DFT results

[TASK] C_i near the SiO2/4H-SiC(11-20) interface, 0.9 Å into the amorphous SiO2 from interface 1, bonded to 1 C + 1 O at charge +2, bonded to 1 O at charge -2 (remark: one site in one model; one charge is only metastable; includes a wider rearrangement of the stack; the defect moves or rebonds away from this site; the same calculation in HSE06 missed its lab check): thermodynamic charge-state transition energy (+1/0) measured from the valence band top of 4H-SiC = -0.25 eV